tetragonal ordered Sn0.25Si0.25Ge0.5 (P-4m2) (-1% uniaxial strain along [100]) was studied in PBE+D3(BJ), where its energy relative to the unstrained cell equals 0.869 meV/atom and its uniaxial stress, positive in tension equals -1.066 GPa.
A two-dimensional (2D) nanosheet of ordered SnS0.5Se1.5 was studied in PW91, where its mean electron mass equals 0.32 m_e.
monoclinic indium aluminum nitride InAl2N3 (Cc) was studied in revPBE, where its hole mass (harmonic mean over directions) equals 0.728 m_e.
Within MACE-MPA-0+D3(BJ) (machine-learned potential), Pb2TiHfO6 (Amm2) (at 6 GPa) is found to have a volume of 13.0 Å³/atom.
orthorhombic NbRuRhCo intermetallic (Pmmm) (+4.5% biaxial strain in the (001) plane, other dimensions held) was studied in PW91, where its density of states within about 0.2 eV of the Fermi level equals 1.034 states/eV per atom and its mean Fermi velocity equals 3.563 10⁵ m/s.
Within DFT (r2SCAN), a two-dimensional (2D) nanosheet of copper chloride CuCl2 (remark: doubtful) is found to have a net moment of 0.33 μB/atom.
Within MS2, MnFeNi6 (P4/mmm) (remark: doubtful: it includes the strain energy of another functional's geometry) is found to have an energy of formation of -0.15 eV/atom.
hexagonal rubidium copper selenide Rb5CuSe3 (P-62m) was studied in DFT (PBEsol), where its calculated smallest direct gap equals 0.431 eV.
tetragonal hafnium niobium carbide HfNbC2 (P4/mmm) was studied in DFT (PBEsol), where its volume equals 11.6 Å³/atom.
Within MACE-MPA-0 (machine-learned potential), cubic GdPtHgMg intermetallic (F-43m) (at 3 GPa) is found to have a volume of 20.7 Å³/atom.
trigonal ordered Mg0.5Zn0.5O (P3m1) (P3m1 order with 50% unlike pairs) was studied in SCAN (remark: doubtful: it includes the strain energy of another functional's geometry), where its energy relative to the P3m1 order with 33% unlike pairs equals -2.407 meV/atom.
Within PET-OMAD-S (machine-learned potential), rutile WO2 (P42/mnm) (remark: without LO-TO splitting) is found to have a top optical phonon of 736 cm-1.
trigonal tin molybdenum sulfide SnMoS4 (P3m1) was studied in PET-OMAD-S (machine-learned potential) (remark: doubtful: it includes the strain energy of another functional's geometry), where its energy of formation equals -0.45 eV/atom.
Within GFN1-xTB (tight binding), trigonal ordered Sn0.5Si4.5C (P3) (-2% biaxial strain in the (0001) plane) is found to have a mean electron mass of 0.53 m_e.
calcite-type ZnCO3 was studied in GLLB-SC, where its mean electron mass equals 0.72 m_e.
orthorhombic CaCoTlIn3 intermetallic (Pmma) was studied in DFT (PBE), where its energy of formation equals -0.11 eV/atom.
Within DFT (LDA), a two-dimensional (2D) nanosheet of GeSe (remark: without LO-TO splitting) is found to have a top optical phonon of 236 cm-1.
trigonal ordered Cd0.5Zn0.5O (P3m1) was studied in PBEsol+U, where its volume equals 13.9 Å³/atom.
Within DFT (PBE), orthorhombic CoRh2CuAl8 intermetallic (Cmmm) is found to have a lattice constant a of 5.457 Å, a lattice constant b of 8.501 Å, a lattice constant c of 8.476 Å, a density of 4.596 g/cm³, a mean distance to the nearest neighbour of 2.500 Å and a shortest distance from Al to its first shell of neighbours of 2.469 Å.
Within GLLB-SC, GaAl2P3 (P3m1) is found to have a calculated smallest direct gap of 3.189 eV.
trigonal Cd2AsCl (P3m1) (-1.2% biaxial strain in the (0001) plane) was studied in DFT (PBE), where its lattice constant a equals 4.454 Å, its lattice constant c equals 7.139 Å, its density equals 4.538 g/cm³, its mean distance to the nearest neighbour equals 2.637 Å, its shortest distance from Cd to its first shell of neighbours equals 2.569 Å and its longest distance from Cd to its first shell of neighbours equals 2.824 Å.
Within MACE-MPA-0 (machine-learned potential), trigonal titanium tantalum tungsten nitride Ti2TaWN4 (P3m1) (-1.5% biaxial strain in the (0001) plane) is found to have a volume of 9.8 Å³/atom.
Within PBE+SOC, B2 MnNi (on the lattice of MnZn) is found to have a density of states within about 0.2 eV of the Fermi level of 0.729 states/eV per atom, a mean Fermi velocity of 3.057 10⁵ m/s and a largest spin moment on one atom of 3.515 μB.
monoclinic C2Si3 (C2/m) was studied in DFT (PBEsol), where its energy of formation equals 0.30 eV/atom.